- zinc blende AlN co-doped with 16.7% In and 16.7% Gd on the cation sites, stress-free, one quasi-random Al32In8Gd8N48 cell: r2SCAN+rVV10 effective coordination number of Al 4.0, average length of bonds to Al 1.914 Å, effective coordination number of Gd 4.0, average length of bonds to Gd 2.244 Å, effective coordination number of In 4.0, average length of bonds to In 2.148 Å
- non-crystalline In–Ga–Zn oxide with [In]:[Ga]:[Zn] = 3:1:1, In atom (bonded to 4 O; 3.68 Å from the defect) at an O vacancy (charge 0; the missing O was bonded to 2 In and 2 Zn; nearest metals Zn at 1.4 Å, Zn at 1.5 Å, In at 2.4 Å, In at 2.6 Å and Zn at 3.6 Å): LAK on r2SCAN geometries (remark: such values missed their lab check, which had only other elements; a learned potential made the glass) ¹¹⁵In quadrupolar coupling constant C_Q -118 MHz
- A-lanthanum sesquioxide, defect pair of a Sr-on-La substitution and a H interstitial, charge 0, atom: Sr with 7 O at 2.35 to 2.97 Å and 1 H at 2.36 Å, part of the defect: r2SCAN meta-GGA net Bader charge on Sr in the ground state 1.55 e
- ordered AlSb0.125As0.875 in F-43m, No. 216, Te-on-As substitution, an ordered alloy, on the 24g site with 4 Al neighbours at a mean 2.47 Å: r2SCAN meta-GGA Bader charge of the Te atom in charge state +1 -1.48 e
- clean c(4×4)β surface of AlAs(001), reaction Al(CH3)3(g) → Al(CH3)2* + CH3* (dissociative adsorption) at the two atoms of one dimer (bare As and bare As), the dimer is the middle one of its block, 1.28 nm² cell: transition-state theory on RPBE//r2SCAN+rVV10 (remark: r2SCAN+rVV10 missed its lab check on barriers) log10(r/s⁻¹) per free site from the gas at 1 Torr and 400 °C -12.9, log10(r/s⁻¹) per free site from the gas at 1 Torr and 550 °C -10.3, log10(r/s⁻¹) per free site from the gas at 1 Torr and 700 °C -8.5
- proton-transfer transition state of the gas-phase ligand exchange In(CH3)3 + (CH3)2NNH2 → In(CH3N(CH3)NH)(CH3)2 + CH4, singlet path: ωB97X-D3(BJ) absolute value of the imaginary frequency 1554 1/cm, Hirshfeld partial charge summed over the first reactant's atoms 0.04 e
- monoclinic hafnium(IV) oxide in P21/c, No. 14, Pd-on-Hf substitution, charge +1, spin 1/2, about C1 symmetry, nucleus: Hf with 7 O at 2.03 to 2.33 Å, 2.33 Å from the atom with the most spin: HSE06 hybrid DFT (remark: hardly checked against measurements for such a metal; the isotropic part lacks core polarization) smallest-magnitude principal value of the ¹⁷⁷Hf hyperfine tensor -11.5 MHz, intermediate-magnitude principal value of the ¹⁷⁷Hf hyperfine tensor -12.2 MHz, ¹⁷⁷Hf A-tensor eigenvalue of largest magnitude -13.7 MHz
- amorphous indium gallium oxide with an atomic In:Ga ratio of 1:2, H atom (neighbours Ga at 1.63 Å (which has 4 O), In at 2.03 Å (4 O); nearest O at 2.55 and 2.55 Å) at an O vacancy holding one H (charge 0; as H on metal; the missing O was bonded to 1 In and 2 Ga; nearest metals Ga at 1.8 Å, In at 2.2 Å, Ga at 2.3 Å, Ga at 3.3 Å and Ga at 3.7 Å): r2SCAN meta-GGA (remark: not checked against measurements; a learned potential made the glass; this form is never the stable one in HSE06) isotropic part of the ¹H hyperfine tensor 20 MHz, smallest-magnitude eigenvalue of the ¹H hyperfine matrix 17.5 MHz, principal hyperfine parameter A_ii of ¹H (second largest in magnitude) 18.6 MHz, principal hyperfine parameter A_ii of ¹H (largest in magnitude) 24.0 MHz